DFT results

Task: estimate the DFT-r2SCAN result for Pb3Sn2SeTe4 (space group I4mm).
Answer: frequency of the lowest Γ-point optical mode (negative values denote imaginary frequencies) -40.22 cm⁻¹

Q: What does DFT-PBEsol give for Sc6NiRu2Ir3 (space group C2/m, No. 12) (+3% [010] uniaxial strain)?
A: The frequency of the lowest Γ-point optical mode (negative values denote imaginary frequencies) is 103.3 cm⁻¹.